Q: What does DFT (r2SCAN) give for Ru2DySi2 (I4/mmm, #139)?
A: The R at λ = 450 nm is 38 %, the R at λ = 550 nm is 46 %, the R at λ = 633 nm is 47 % and the R at λ = 650 nm is 46 %.

Task: estimate the DFT (r2SCAN) result for Zn5Ru (Immm, #71).
Answer: R at λ = 450 nm 46 %, R at λ = 550 nm 42 %, R at λ = 633 nm 43 % and R at λ = 650 nm 44 %

Task: estimate the DFT (r2SCAN) result for AlZnAu2Cu (P21/m, #11).
Answer: R at λ = 450 nm 66 %, R at λ = 550 nm 66 %, R at λ = 633 nm 70 % and R at λ = 650 nm 71 %

Q: What does r²SCAN+rVV10 give for InCsO (Cmce, #64)?
A: The R at λ = 450 nm is 30 %, the R at λ = 550 nm is 35 %, the R at λ = 633 nm is 36 % and the R at λ = 650 nm is 36 %.

Q: What does DFT (r2SCAN) give for Sr2InSn (P4/mmm)?
A: The R at λ = 450 nm is 49 %, the R at λ = 550 nm is 58 %, the R at λ = 633 nm is 66 % and the R at λ = 650 nm is 68 %.

Q: What does r²SCAN+rVV10 give for La4SiAsS2 (P2/m, #10)?
A: The R at λ = 450 nm is 30 %, the R at λ = 550 nm is 27 %, the R at λ = 633 nm is 27 % and the R at λ = 650 nm is 28 %.

Task: estimate the DFT (r2SCAN) result for skutterudite Os4LaAs12.
Answer: R at λ = 450 nm 48 %, R at λ = 550 nm 45 %, R at λ = 633 nm 45 % and R at λ = 650 nm 46 %

Q: What does DFT (r2SCAN) give for SnInPtCa (Cmc21, #36)?
A: The R at λ = 450 nm is 55 %, the R at λ = 550 nm is 49 %, the R at λ = 633 nm is 50 % and the R at λ = 650 nm is 50 %.